crystal  symmetry  functional  remark  highest Γ-point phonon frequency [cm-1]
Ba2YS3  C2/m, No. 12  SevenNet-l3i5 (machine-learned potential)  without LO-TO splitting  234
Sr2AuN  R-3m, No. 166  PET-OMAD-S (machine-learned potential)  without LO-TO splitting  377
Ba2SrCl6  Immm  DFT-PBEsol  without LO-TO splitting  190
ScAlTa2O8  Cmmm, No. 65  DFT-PBEsol  without LO-TO splitting  824
Ti3TaMn2  P4/mmm, No. 123  MACE-MPA-0 (machine-learned potential)  without LO-TO splitting  262
SrW2O6  C2/m, No. 12  DFT (LDA)  without LO-TO splitting  784
V2MoB4  Immm, No. 71  PET-OMat-S (machine-learned potential)  without LO-TO splitting  800
Pd2AuAgSn4  P-3m1  DFT-PBEsol  without LO-TO splitting  193
MgSi2O5  Cmcm, No. 63  SevenNet-l3i5+D3(BJ) (machine-learned potential)  without LO-TO splitting  906
Mg2NiGa3  Cmcm, No. 63  PET-OMat-S (machine-learned potential)  without LO-TO splitting  265
Hf2MoPtSi2  Pmn2_1, No. 31  DFT-PBEsol  without LO-TO splitting  427
CdHgZnS3  P21  DFT-PBEsol  without LO-TO splitting  315
ScMnGe  P4/nmm, No. 129  PET-OMat-S (machine-learned potential)  without LO-TO splitting  265
KNaPdSe2  Cmc21  DFT-PBEsol  without LO-TO splitting  240
YNbIr2Sb2  Pmn21  PET-MAD-S 1.6+D3(BJ) (machine-learned potential)  without LO-TO splitting  235
GaAl4As3Sb2  I-4m2, No. 119  DFT-PBEsol  without LO-TO splitting  362
Zr6CuAs2  P-62m, No. 189  DFT-PBEsol  without LO-TO splitting  243
Ti5V3C2N2  Cm, No. 8  PET-OMat-S (machine-learned potential)  without LO-TO splitting  722
Ag7Cu  P4/mmm, No. 123  PET-OMAD-S (machine-learned potential)  without LO-TO splitting  201
ZrAuAl2  Cmcm, No. 63  PET-OMat-S (machine-learned potential)  without LO-TO splitting  363
GeGaSbSe  P3m1  rVV10  doubtful: it relaxed to a cell whose proportions differ from the given one's by over 8%; without LO-TO splitting  266
TiNiAg  I4mm  DFT-PBEsol  without LO-TO splitting  267
Co2PtNiCu4  P3m1, No. 156  EAM (force field)  without LO-TO splitting  288
Ti2TaRu3  Cmmm, No. 65  DFT-PBEsol  without LO-TO splitting  273
Ti3RuZn2  P4/mmm, No. 123  MACE-MPA-0 (machine-learned potential)  without LO-TO splitting  245
ZrAu2Al2  P4/nmm, No. 129  PET-OMat-S (machine-learned potential)  without LO-TO splitting  393
Nb2W4Mo3  P-3m1, No. 164  PET-OMAD-S (machine-learned potential)  without LO-TO splitting  235
Ta2Nb2CrN5  I4mm, No. 107  MACE-MPA-0 (machine-learned potential)  not the ground state; without LO-TO splitting  545
La4PdNi  P4/mcc, No. 124  DFT-PBEsol  without LO-TO splitting  129
AgCu3  Imma, No. 74  DFT-PBEsol  without LO-TO splitting  238
Mn2Fe3Pt2Ni3  P4mm, No. 99  DFT-PBEsol  not the ground state; without LO-TO splitting  291
CaCu2Al  R-3m, No. 166  DFT-PBEsol  without LO-TO splitting  342